MoSn3Se8 (P3m1, trigonal) by mTASK → computed VBM–CBM gap 0.00 eV
layered LiNbO2 by HSE06 → computed VBM–CBM gap 2.47 eV
TiVGe (I4/mmm, tetragonal) by SCAN → computed VBM–CBM gap 0.00 eV
Ba4CuAgO8 (Cmmm, orthorhombic) by HSE06 → computed VBM–CBM gap 0.00 eV
Mn2FeCoC4 (I-4), -3.6% uniaxial strain along [001], other dimensions held by PBEsol+DMFT → computed VBM–CBM gap 0.00 eV
PdNi8CuSn2 (P3m1, trigonal) by LDA → computed VBM–CBM gap 0.00 eV
Ir3NiSi2 (I-42d, tetragonal) by r2SCAN-L → computed VBM–CBM gap 0.00 eV
Ba2Zn2Sn (C2/c, monoclinic), in the unit cell of Ba2Au2Sn by HSE06 → computed VBM–CBM gap 0.00 eV
In2AsP (Pmn21, orthorhombic) by LDA → computed VBM–CBM gap 0.00 eV
HgZn4S3Se2 (Imm2, orthorhombic), under biaxial strain of -1.2% in the (100) plane by HSE06 → computed VBM–CBM gap 2.09 eV
PbSnSeTe (Pmm2, orthorhombic) by r2SCAN → computed VBM–CBM gap 0.00 eV
V3Se4 (P-1, triclinic), under uniaxial strain of +1.5% in the [001] direction by LDA → computed VBM–CBM gap 0.00 eV
HfPd2Al (P63/mmc, hexagonal) by HSE06 → computed VBM–CBM gap 0.00 eV; vs experiment: HfPd2Al (L2_1, Fm-3m): band gap 0 eV (a metal, no gap)
BiS (P-3m1, trigonal), applied [1-100]–[0001] shear of +1.2% by r2SCAN → computed VBM–CBM gap 0.00 eV
Zr6MnAu (Pmmm, orthorhombic) by r2SCAN → computed VBM–CBM gap 0.00 eV
Sc2Zr2Se3S3 (Pm, monoclinic) by BEEF-vdW → computed VBM–CBM gap 0.00 eV
Ta4CoCu3Al4 (Amm2) by r2SCAN → computed VBM–CBM gap 0.00 eV
In2Ge2O7 (C2/m, monoclinic), pressure: 9 GPa by PBEsol → computed VBM–CBM gap 2.36 eV; vs experiment: In2Ge2O7 (C2/m) at ambient pressure: band gap 4.43 eV
NiAs-type AlAs (P63/mmc) by PBEsol → computed VBM–CBM gap 0.00 eV; vs experiment: AlAs (phase not stated): band gap 2.2 eV (at 0 or 4 K)
Sc2SbO2 (I4/mmm, tetragonal) by HSE06 → computed VBM–CBM gap 0.00 eV
CaHfPb2O6 (F-43m) by GAM → computed VBM–CBM gap 2.32 eV
B11 TiCu, applied [110]–[001] shear of +0.75% by HSE12s → computed VBM–CBM gap 0.00 eV
Pb2MgZnS4 (Pm, monoclinic), in the unit cell of Pb2MgZnSe4 by DSH (remark: doubtful: a control may not isolate what it is meant to, or may not be quite as described) → computed VBM–CBM gap 3.52 eV
Nb2CoIrSi2 (P-4m2, tetragonal) by PBE0 → computed VBM–CBM gap 1.84 eV
BaSeI (Immm, orthorhombic), in the unit cell of BaSeBr by PBEsol → computed VBM–CBM gap 1.50 eV
C8H8N18O8 (P-1, triclinic), +2% (001) biaxial strain, out-of-plane dimension fixed by PBE0 → computed VBM–CBM gap 3.78 eV
Sr2TeSeV4O16 (C2/m, monoclinic), pressure: 4.5 GPa by HSE06 → computed VBM–CBM gap 2.15 eV
NiCuAl2 (Imm2, orthorhombic) by MS-B86bl → computed VBM–CBM gap 0.00 eV
VPd7 (I4/mmm, tetragonal), +3% (110) biaxial strain, out-of-plane dimension fixed by r2SCAN → computed VBM–CBM gap 0.00 eV
spinel ZnGa2O4, under biaxial strain of +1% in the (001) plane by M08-HX → computed VBM–CBM gap 7.91 eV
ZnIn2SnP4 (Amm2, orthorhombic) by HSE06 → computed VBM–CBM gap 0.68 eV
Ag (Im-3m, cubic), under uniaxial strain of +3.6% in the [001] direction by HSE06 → computed VBM–CBM gap 0.00 eV; vs experiment: unstrained Ag (Fm-3m): band gap 0 eV (a metal, no gap)